At the LDA level, orthorhombic Ba1 Bi2 Ca1 Zn1 (space group Cmc2_1) shows a calculated occupied-unoccupied gap of 0.000 eV.
At the HSE12s level, the (001) monoclinic O4 Se1 Sr1 surface (space group P2_1/c) (10.4 Å thick film) shows a calculated energy band gap of 6.23 eV.
At the PBEsol level, the (110) cubic Co1 Ge1 Mn1 Ti1 surface (space group F-43m) (8.1 Å thick film) shows an average distance from each atom to its closest neighbor of 2.430 Å, a slab thickness between the outermost nuclei of 6.318 Å and a minimum interatomic distance of 2.371 Å.
According to WC, a neutral Cu monovacancy in tetragonal Ba1 Cu1 Mg1 (space group P4/nmm) (supercell of 24 atoms) (remark: doubtful: it relaxed to a cell whose proportions differ from the given one's by over 8%) has an electronic density of states near the Fermi level (within about 0.4 eV) of 0.727 states/eV per atom.
According to PBEsol, orthorhombic Ge2 Hg5 Ni8 Zn1 (space group Amm2) has an electronic density of states near the Fermi level (within about 0.4 eV) of 0.627 states/eV per atom.
At the PBEsol level, the (11-20) surface of CdCN2 (space group R-3m) (8.8 Å film) shows a valence band maximum below the vacuum level of 5.00 eV.
At the r2SCAN+rVV10 level, La substituting for Y in CaCu5-type YFe5 (space group P6/mmm) (1 in 6) shows an electronic density of states near the Fermi level (within about 0.4 eV) of 0.784 states/eV per atom, a spin polarization near E_F of -63.40 %, a total magnetic moment per cell of 73.18 μB and a maximum site-projected spin moment of 2.812 μB.
According to PET-MAD-S 1.6 (machine-learned potential), monoclinic C8 Hf1 Si4 Ta1 W2 (space group Cm) has a transverse acoustic velocity v_T in polycrystalline form of 3.592 km/s and a Debye temperature (elastic) of 520.0 K.
At the r2SCAN level, orthorhombic Co6 Cu3 Ni1 Ru6 (space group Fmm2) shows a magnetic moment of 1.01 μB per atom.
At the r2SCAN level, the (110) Heusler ZrNi2Ga surface (4.3 Å thick film) shows an average distance from each atom to its closest neighbor of 2.469 Å, a slab thickness between the outermost nuclei of 2.424 Å and a minimum interatomic distance of 2.464 Å.
According to PET-MAD-S 1.6 (machine-learned potential), Ti at the Sn position in A15 Nb3Sn (space group Pm-3n) (site fraction 1/8) has a substitutional energy of 0.87 eV.
At the PBEsol level, a neutral Ca-on-Ga antisite (4-fold site) in tetragonal Ca2 Ga3 Ir4 Sn1 (space group P-4m2) (supercell of 30 atoms) shows an electronic density of states near the Fermi level (within about 0.4 eV) of 0.411 states/eV per atom.
According to HSE06, the (100) surface of TiPtAuCu (space group I-4m2) (5.8 Å film) (remark: doubtful: it includes the strain energy of another functional's geometry) has a surface energy σ of 1.92 J/m2.
At the CAM-B3LYP level, a neutral Cd interstitial in Cd8S7Se (space group Pmm2) (32-atom cell) (remark: doubtful) shows a calculated largest eigenvalue gap in the neighborhood of the Fermi level of 2.392 eV.
At the SG4 level, Mg3Y4Ag (space group P4/mmm) shows an electronic density of states near the Fermi level (within about 0.4 eV) of 1.014 states/eV per atom.
According to HSE06, a neutral Al-on-B antisite (site 1 of 3) in orthorhombic Al2 B3 Ga3 P8 (space group P222) (supercell of 32 atoms) has a calculated largest eigenvalue gap in the neighborhood of the Fermi level of 1.740 eV and a calculated occupied-unoccupied gap of 1.740 eV.